DFT results

We ran r2SCAN on Sc$_2$FeCo$_2$ (Immm) and found that its DOS(E$_F$) is 0.65 per eV per atom.

When Sr2MnInS5 (Cmc21) is calculated with HSE06, the calculated band gap is 0.5 eV.

We ran r²SCAN+rVV10 on RbTaBr$_6$ (F$\bar{4}$3m) and found that its rubidium electric field gradient (V$_{zz}$) is 0.00 ×10²¹ V/m², its tantalum electric field gradient (V$_{zz}$) is 0.00 ×10²¹ V/m², its bromine electric field gradient (V$_{zz}$) is 19.5 ×10²¹ V/m², its bromine electric field gradient (EFG) asymmetry parameter is 0.34, its abs(C$_Q$) for Br is 145 MHz and its max. NQR freq. (Br) is 74.0 MHz.

When Tb$_7$MnBr$_{12}$ (R$\bar{3}$) is calculated with r²SCAN+rVV10, the hole effective mass in the ab plane is 1.9 m_e and the hole mass parallel to the c-axis is 4.8 m_e.

When Na$_2$Cr$_2$SiSe$_6$ (C2/m) is calculated with r2SCAN, the electron density-of-states effective mass is 3.0 m_e, the conduction-band effective DOS at 300 K is 1.3e+20 cm^-3, the energy of the next same-spin conduction band above the lowest conduction band is 0.00 eV, the hole effective mass m$_p$* is 0.84 m_e, the hole density-of-states effective mass is 2.1 m_e and the 300 K effective density of valence-band states N$_V$ is 7.6e+19 cm^-3.

We ran r2SCAN on TiNbMn4 (R3m) and found that its unscreened intraband plasma energy is 3.29 eV, its minimum principal-axis bare plasma energy ħω_p,min is 2.93 eV, its lowest-energy plasmon is 9.60 eV, its solar absorptance of an opaque sample is 41 %, its VLT (10 nm film) is 15 % and its width of the photon-energy range with hyperbolic dispersion is 0.00 eV.

We ran r2SCAN on Zr$_2$RhZn$_2$In$_6$ (P4/mmm) and found that its imaginary part of the interband dielectric function at 3 eV is 16 and its imaginary part of the interband dielectric function at 5 eV is 11.

When Fr3Cu2Br7 (I4/mmm) is calculated with r²SCAN+rVV10, the optical dielectric constant (real part, 633 nm) is 0.47 and the imaginary part of the dielectric function at 633 nm is 1.1.

When CoPt$_2$Cu (Pmmm) is calculated with r2SCAN, the N(E$_F$) with SOC is 0.58 per eV per atom and the E$_{coh}$ with spin-orbit coupling is 4.85 eV per atom.

When Gd2NCl3 (Pbcn) is calculated with r2SCAN, the electron density-of-states effective mass is 12 m_e, the conduction-band effective DOS at 300 K is 1.1e+21 cm^-3, the energy of the next same-spin conduction band above the lowest conduction band is 0.00 eV, the hole effective mass m$_p$* is 3.6 m_e, the hole density-of-states effective mass is 5.8 m_e and the 300 K effective density of valence-band states N$_V$ is 3.5e+20 cm^-3.

When BaAuInSn$_2$ (I4mm) is calculated with r2SCAN, the barium electric field gradient (V$_{zz}$) is 3.22 ×10²¹ V/m², the barium electric field gradient (EFG) asymmetry parameter is 0.00, the abs(C$_Q$) for Ba is 18.4 MHz, the max. NQR freq. (Ba) is 9.19 MHz, the indium electric field gradient (V$_{zz}$) is -8.93 ×10²¹ V/m² and the indium electric field gradient (EFG) asymmetry parameter is 0.00.

When CaNi$_2$Zn$_9$ (I4$_1$/amd) is calculated with r2SCAN, the imaginary part of the interband dielectric function at 0.5 eV is 146, the imaginary part of the interband dielectric function at 0.75 eV is 70, the imaginary part of the interband dielectric function at 1 eV is 36, the imaginary part of the interband dielectric function at 1.25 eV is 26, the imaginary part of the interband dielectric function at 1.5 eV is 24 and the imaginary part of the interband dielectric function at 2 eV is 21.

When Ag$_6$Al$_5$ (P1) is calculated with r2SCAN, the imaginary part of the interband dielectric function at 0.5 eV is 162, the imaginary part of the interband dielectric function at 0.75 eV is 91, the imaginary part of the interband dielectric function at 1 eV is 61, the imaginary part of the interband dielectric function at 1.25 eV is 42, the imaginary part of the interband dielectric function at 1.5 eV is 30 and the imaginary part of the interband dielectric function at 2 eV is 18.

When Ni$_7$Sn (Fm$\bar{3}$m) is calculated with r2SCAN, the DOS(E$_F$) is 0.80 per eV per atom.

We ran HSE06 on K$_2$TlSc$_3$F$_{12}$ (R$\bar{3}$m) and found that its calculated minimum direct energy gap is 6.52 eV, its calculated E$_g$ (with SOC) is 6.27 eV and its calculated SOC-corrected minimum direct gap is 6.30 eV.

We ran r2SCAN on LaYRh4In2 (P-6m2) and found that its 5d orbital population per La atom (occupied states) is 2.0, its DOS-weighted average of E − E$_F$ over occupied La 5d states is -2.38 eV, its 4f orbital population per La atom (occupied states) is 0.2, its DOS-weighted average of E − E$_F$ over occupied La 4f states is -1.57 eV, its 4d orbital population per Y atom (occupied states) is 1.9 and its DOS-weighted average of E − E$_F$ over occupied Y 4d states is -2.37 eV.

We ran HSE06 on Cs$_4$Rb$_3$NaCl$_8$ (R$\bar{3}$m) and found that its calculated E$_g$ (with SOC) is 6.09 eV.

We ran HSE06 on Ge3H (R-3m) and found that its calculated band gap is 0.8 eV.

When BaPuBr$_4$ (C2/c) is calculated with r²SCAN+rVV10, the ΔE$_{hull}$ is 0.0 meV/atom, the E$_{coh}$ is 4.19 eV per atom, the density is 5.93 g cm⁻³ and the formation enthalpy with spin-orbit coupling is -2.166 eV per atom.

We ran HSE06 on Tl$_2$FeCl$_4$ (P2$_1$) and found that its calculated band gap is 3.5 eV.

When BaPuCl$_4$ (C2/c) is calculated with r²SCAN+rVV10, the effective mass of electrons is 2.40 m_e.

We ran r²SCAN shifted to the HSE06 gap on Na$_2$LiAlP$_2$ (Cmce) and found that its calculated offset of the absorption onset above the band gap is 0.25 eV, its lowest photon energy with direct absorption coefficient α$_{dir}$ ≥ 10 μm⁻¹ is 3.53 eV, its direct absorption coefficient at 589 nm is 0.00 per μm and its maximum theoretical PV efficiency for a 0.5-micrometer-thick absorber (direct absorption only) is 6.7 %.

We ran r2SCAN on MgInVS$_4$ (Imma) and found that its effective hole mass parallel to a is 1.7 m_e, its m$_h$* (∥ b) is 3.7 m_e and its hole mass parallel to the c-axis is 5.6 m_e.

When Rb2YbMgSb2 (P-4m2) is calculated with r²SCAN+rVV10, the electron effective mass in the ab plane is 0.32 m_e and the effective mass of electrons along the crystallographic c axis is 0.46 m_e.

When Ti$_8$FeAg$_3$ (P4/mmm) is calculated with r2SCAN, the average Bader volume per Ti atom is 13.7 Å3, the average Bader volume per Fe atom is 17.5 Å3 and the average Bader volume per Ag atom is 21.9 Å3.

When CaYPdPt (Amm2) is calculated with r2SCAN, the average Bader volume per Ca atom is 13.5 Å3, the average Bader volume per Y atom is 16.2 Å3, the average Bader volume per Pd atom is 28.8 Å3 and the average Bader volume per Pt atom is 31.5 Å3.

When Mg5Ag4In (P4/mmm) is calculated with r2SCAN, the product of resistivity and electron mean free path along the least favourable axis is 14.0 ×10⁻¹⁶ Ω m².

When IrCu$_2$Zn$_8$ (Immm) is calculated with r2SCAN, the calculated E$_g$ (with SOC) is 0.00 eV.

When La2AgZn4Al3 (P-4m2) is calculated with r2SCAN, the lanthanum electric field gradient (V$_{zz}$) is 5.36 ×10²¹ V/m², the lanthanum electric field gradient (EFG) asymmetry parameter is 0.38, the abs(C$_Q$) for La is 26.7 MHz, the max. NQR freq. (La) is 5.63 MHz, the silver electric field gradient (V$_{zz}$) is 0.20 ×10²¹ V/m² and the silver electric field gradient (EFG) asymmetry parameter is 0.00.

We ran r2SCAN on Li$_2$CaPaF$_8$ (I$\bar{4}$) and found that its electron density-of-states effective mass is 30 m_e, its conduction-band effective DOS at 300 K is 4.2e+21 cm^-3, its energy of the next same-spin conduction band above the lowest conduction band is 0.09 eV, its energy of the opposite-spin conduction band minimum above the CBM is 0.64 eV, its hole density-of-states effective mass is 37 m_e and its 300 K effective density of valence-band states N$_V$ is 5.5e+21 cm^-3.

We ran r2SCAN on Ta$_2$MoCo (Fm$\bar{3}$m) and found that its heat of formation is -0.1 eV per atom.

When Cs2RbIrO6 (Fm-3m) is calculated with r2SCAN, the max. NQR freq. (O) is 0.581 MHz.